Calculated properties

gaseous IrCp(OH2), name: aqua(cyclopentadienyl)iridium; binary-encounter-Bethe (BEB) theory on G0W0 levels//ωB97X-D3(BJ) (remark: not checked against measurements; a ground state's spin is unsure); ionization rate constant Kiz for Maxwellian electrons at Te = 2 eV: 3.6e-15 m³/s; ionization rate constant Kiz for Maxwellian electrons at Te = 3 eV: 1.6e-14 m³/s; ionization rate constant Kiz for Maxwellian electrons at Te = 5 eV: 6.4e-14 m³/s; ionization rate constant Kiz for Maxwellian electrons at Te = 10 eV: 2.3e-13 m³/s
gaseous W(vtms)(CO)4, name: tetracarbonyl(vinyltrimethylsilane)tungsten; binary-encounter-Bethe (BEB) theory on G0W0 levels//ωB97X-D3(BJ) (remark: not checked against measurements); ionization rate constant Kiz for Maxwellian electrons at Te = 2 eV: 1.7e-15 m³/s; ionization rate constant Kiz for Maxwellian electrons at Te = 3 eV: 1e-14 m³/s; ionization rate constant Kiz for Maxwellian electrons at Te = 5 eV: 5.5e-14 m³/s; ionization rate constant Kiz for Maxwellian electrons at Te = 10 eV: 2.6e-13 m³/s
gaseous SnH2(tBu), name: (tert-butyl)dihydridotin; binary-encounter-Bethe (BEB) theory on G0W0 levels//ωB97X-D3(BJ) (remark: not checked against measurements); ionization rate constant Kiz for Maxwellian electrons at Te = 2 eV: 7.4e-16 m³/s; ionization rate constant Kiz for Maxwellian electrons at Te = 3 eV: 5e-15 m³/s; ionization rate constant Kiz for Maxwellian electrons at Te = 5 eV: 2.8e-14 m³/s; ionization rate constant Kiz for Maxwellian electrons at Te = 10 eV: 1.3e-13 m³/s
gaseous InH3(SMe2), name: (dimethyl sulfide)trihydridoindium; binary-encounter-Bethe (BEB) theory on G0W0 levels//ωB97X-D3(BJ) (remark: not checked against measurements); ionization rate constant Kiz for Maxwellian electrons at Te = 2 eV: 5.4e-16 m³/s; ionization rate constant Kiz for Maxwellian electrons at Te = 3 eV: 4e-15 m³/s; ionization rate constant Kiz for Maxwellian electrons at Te = 5 eV: 2.4e-14 m³/s; ionization rate constant Kiz for Maxwellian electrons at Te = 10 eV: 1.2e-13 m³/s
gaseous CHF2, name: difluoromethyl radical; binary-encounter-Bethe (BEB) theory on G0W0 levels//ωB97X-D3(BJ) (remark: not checked against measurements); ionization rate constant Kiz for Maxwellian electrons at Te = 2 eV: 4e-17 m³/s; ionization rate constant Kiz for Maxwellian electrons at Te = 3 eV: 3.6e-16 m³/s; ionization rate constant Kiz for Maxwellian electrons at Te = 5 eV: 2.9e-15 m³/s; ionization rate constant Kiz for Maxwellian electrons at Te = 10 eV: 2e-14 m³/s
gaseous nPrNH2, name: propylamine; binary-encounter-Bethe (BEB) theory on G0W0 levels//ωB97X-D3(BJ) (remark: not checked against measurements); ionization rate constant Kiz for Maxwellian electrons at Te = 2 eV: 2.2e-16 m³/s; ionization rate constant Kiz for Maxwellian electrons at Te = 3 eV: 1.9e-15 m³/s; ionization rate constant Kiz for Maxwellian electrons at Te = 5 eV: 1.4e-14 m³/s; ionization rate constant Kiz for Maxwellian electrons at Te = 10 eV: 7.6e-14 m³/s
gaseous pyrazine; binary-encounter-Bethe (BEB) theory on G0W0 levels//ωB97X-D3(BJ) (remark: not checked against measurements); ionization rate constant Kiz for Maxwellian electrons at Te = 2 eV: 2.8e-16 m³/s; ionization rate constant Kiz for Maxwellian electrons at Te = 3 eV: 2.3e-15 m³/s; ionization rate constant Kiz for Maxwellian electrons at Te = 5 eV: 1.5e-14 m³/s; ionization rate constant Kiz for Maxwellian electrons at Te = 10 eV: 8.1e-14 m³/s
gaseous Mo(NtBu)(OH), name: (tert-butylimido)(hydroxo)molybdenum; binary-encounter-Bethe (BEB) theory on G0W0 levels//ωB97X-D3(BJ) (remark: not checked against measurements); ionization rate constant Kiz for Maxwellian electrons at Te = 2 eV: 9.5e-16 m³/s; ionization rate constant Kiz for Maxwellian electrons at Te = 3 eV: 6.2e-15 m³/s; ionization rate constant Kiz for Maxwellian electrons at Te = 5 eV: 3.5e-14 m³/s; ionization rate constant Kiz for Maxwellian electrons at Te = 10 eV: 1.6e-13 m³/s
gaseous Ta(OH)4, name: tetrahydroxotantalum; binary-encounter-Bethe (BEB) theory on G0W0 levels//ωB97X-D3(BJ) (remark: not checked against measurements); ionization rate constant Kiz for Maxwellian electrons at Te = 2 eV: 6.4e-16 m³/s; ionization rate constant Kiz for Maxwellian electrons at Te = 3 eV: 3.6e-15 m³/s; ionization rate constant Kiz for Maxwellian electrons at Te = 5 eV: 2e-14 m³/s; ionization rate constant Kiz for Maxwellian electrons at Te = 10 eV: 9.3e-14 m³/s
gaseous ReOF5, name: pentafluorooxorhenium; binary-encounter-Bethe (BEB) theory on G0W0 levels//ωB97X-D3(BJ) (remark: not checked against measurements); ionization rate constant Kiz for Maxwellian electrons at Te = 2 eV: 2.4e-17 m³/s; ionization rate constant Kiz for Maxwellian electrons at Te = 3 eV: 4.4e-16 m³/s; ionization rate constant Kiz for Maxwellian electrons at Te = 5 eV: 5.4e-15 m³/s; ionization rate constant Kiz for Maxwellian electrons at Te = 10 eV: 4.5e-14 m³/s
gaseous Zr(OMe)4(NH3), name: amminetetramethoxozirconium; binary-encounter-Bethe (BEB) theory on G0W0 levels//ωB97X-D3(BJ) (remark: not checked against measurements); ionization rate constant Kiz for Maxwellian electrons at Te = 2 eV: 7.4e-16 m³/s; ionization rate constant Kiz for Maxwellian electrons at Te = 3 eV: 5.8e-15 m³/s; ionization rate constant Kiz for Maxwellian electrons at Te = 5 eV: 3.7e-14 m³/s; ionization rate constant Kiz for Maxwellian electrons at Te = 10 eV: 1.9e-13 m³/s
gaseous dmamp, name: 1-dimethylamino-2-methyl-2-propoxyl radical; binary-encounter-Bethe (BEB) theory on Hartree-Fock orbitals with an ωB97M-V threshold (remark: not checked against measurements); ionization rate constant Kiz for Maxwellian electrons at Te = 2 eV: 4.3e-16 m³/s
gaseous AlH(OtBu), name: (tert-butoxo)hydridoaluminium; binary-encounter-Bethe (BEB) theory on G0W0 levels//ωB97X-D3(BJ) (remark: not checked against measurements); ionization rate constant Kiz for Maxwellian electrons at Te = 2 eV: 6e-16 m³/s; ionization rate constant Kiz for Maxwellian electrons at Te = 3 eV: 4.1e-15 m³/s; ionization rate constant Kiz for Maxwellian electrons at Te = 5 eV: 2.5e-14 m³/s; ionization rate constant Kiz for Maxwellian electrons at Te = 10 eV: 1.2e-13 m³/s
gaseous SeMe(SMe), name: (methanethiolato)(methyl)selenium; binary-encounter-Bethe (BEB) theory on G0W0 levels//ωB97X-D3(BJ) (remark: not checked against measurements); ionization rate constant Kiz for Maxwellian electrons at Te = 2 eV: 7.6e-16 m³/s; ionization rate constant Kiz for Maxwellian electrons at Te = 3 eV: 5e-15 m³/s; ionization rate constant Kiz for Maxwellian electrons at Te = 5 eV: 2.7e-14 m³/s; ionization rate constant Kiz for Maxwellian electrons at Te = 10 eV: 1.2e-13 m³/s
gaseous EtCOOH, name: propionic acid; binary-encounter-Bethe (BEB) theory on G0W0 levels//ωB97X-D3(BJ) (remark: not checked against measurements); ionization rate constant Kiz for Maxwellian electrons at Te = 2 eV: 1.1e-16 m³/s; ionization rate constant Kiz for Maxwellian electrons at Te = 3 eV: 1.2e-15 m³/s; ionization rate constant Kiz for Maxwellian electrons at Te = 5 eV: 9.9e-15 m³/s; ionization rate constant Kiz for Maxwellian electrons at Te = 10 eV: 6.2e-14 m³/s
gaseous MoCp(NO), name: (cyclopentadienyl)(nitrosyl)molybdenum; binary-encounter-Bethe (BEB) theory on G0W0 levels//ωB97X-D3(BJ) (remark: not checked against measurements; a ground state's spin is unsure; spin-contaminated); ionization rate constant Kiz for Maxwellian electrons at Te = 2 eV: 1.7e-15 m³/s; ionization rate constant Kiz for Maxwellian electrons at Te = 3 eV: 9e-15 m³/s; ionization rate constant Kiz for Maxwellian electrons at Te = 5 eV: 4.2e-14 m³/s; ionization rate constant Kiz for Maxwellian electrons at Te = 10 eV: 1.8e-13 m³/s
gaseous Sc(NH2)(NEtMe)2, name: amidobis(ethylmethylamido)scandium; binary-encounter-Bethe (BEB) theory on G0W0 levels//ωB97X-D3(BJ) (remark: not checked against measurements); ionization rate constant Kiz for Maxwellian electrons at Te = 2 eV: 1.3e-15 m³/s; ionization rate constant Kiz for Maxwellian electrons at Te = 3 eV: 8.5e-15 m³/s; ionization rate constant Kiz for Maxwellian electrons at Te = 5 eV: 4.8e-14 m³/s; ionization rate constant Kiz for Maxwellian electrons at Te = 10 eV: 2.3e-13 m³/s
gaseous ClO, name: chlorine monoxide; binary-encounter-Bethe (BEB) theory on G0W0 levels//ωB97X-D3(BJ) (remark: not checked against measurements); ionization rate constant Kiz for Maxwellian electrons at Te = 2 eV: 5.7e-17 m³/s; ionization rate constant Kiz for Maxwellian electrons at Te = 3 eV: 5.8e-16 m³/s; ionization rate constant Kiz for Maxwellian electrons at Te = 5 eV: 4.5e-15 m³/s; ionization rate constant Kiz for Maxwellian electrons at Te = 10 eV: 2.7e-14 m³/s
gaseous RuO3, name: ruthenium trioxide; binary-encounter-Bethe (BEB) theory on G0W0 levels//ωB97X-D3(BJ) (remark: not checked against measurements); ionization rate constant Kiz for Maxwellian electrons at Te = 2 eV: 9.7e-17 m³/s; ionization rate constant Kiz for Maxwellian electrons at Te = 3 eV: 1e-15 m³/s; ionization rate constant Kiz for Maxwellian electrons at Te = 5 eV: 8.1e-15 m³/s; ionization rate constant Kiz for Maxwellian electrons at Te = 10 eV: 4.9e-14 m³/s
gaseous SiF3(NHtBu), name: (tert-butylamino)trifluorosilane; binary-encounter-Bethe (BEB) theory on G0W0 levels//ωB97X-D3(BJ) (remark: not checked against measurements); ionization rate constant Kiz for Maxwellian electrons at Te = 2 eV: 1.9e-16 m³/s; ionization rate constant Kiz for Maxwellian electrons at Te = 3 eV: 2e-15 m³/s; ionization rate constant Kiz for Maxwellian electrons at Te = 5 eV: 1.6e-14 m³/s; ionization rate constant Kiz for Maxwellian electrons at Te = 10 eV: 1e-13 m³/s
gaseous TiFCl2, name: dichlorofluorotitanium; binary-encounter-Bethe (BEB) theory on Hartree-Fock orbitals with an ωB97M-V threshold (remark: not checked against measurements); ionization rate constant Kiz for Maxwellian electrons at Te = 2 eV: 1.3e-16 m³/s; ionization rate constant Kiz for Maxwellian electrons at Te = 3 eV: 1.4e-15 m³/s; ionization rate constant Kiz for Maxwellian electrons at Te = 5 eV: 1.1e-14 m³/s; ionization rate constant Kiz for Maxwellian electrons at Te = 10 eV: 6.2e-14 m³/s
gaseous CBr3I, name: tribromoiodomethane; binary-encounter-Bethe (BEB) theory on G0W0 levels//ωB97X-D3(BJ) (remark: not checked against measurements); ionization rate constant Kiz for Maxwellian electrons at Te = 2 eV: 7.8e-16 m³/s; ionization rate constant Kiz for Maxwellian electrons at Te = 3 eV: 6.1e-15 m³/s; ionization rate constant Kiz for Maxwellian electrons at Te = 5 eV: 3.6e-14 m³/s; ionization rate constant Kiz for Maxwellian electrons at Te = 10 eV: 1.7e-13 m³/s
gaseous WMe, name: methyltungsten; binary-encounter-Bethe (BEB) theory on G0W0 levels//ωB97X-D3(BJ) (remark: not checked against measurements); ionization rate constant Kiz for Maxwellian electrons at Te = 2 eV: 1.3e-15 m³/s; ionization rate constant Kiz for Maxwellian electrons at Te = 3 eV: 6.9e-15 m³/s; ionization rate constant Kiz for Maxwellian electrons at Te = 5 eV: 3e-14 m³/s; ionization rate constant Kiz for Maxwellian electrons at Te = 10 eV: 1.1e-13 m³/s
gaseous Ni(CO)3(py), name: tricarbonyl(pyridine)nickel; binary-encounter-Bethe (BEB) theory on Hartree-Fock orbitals with an ωB97M-V threshold (remark: not checked against measurements; its ionization threshold is unsure); ionization rate constant Kiz for Maxwellian electrons at Te = 2 eV: 9.2e-16 m³/s; ionization rate constant Kiz for Maxwellian electrons at Te = 3 eV: 5e-15 m³/s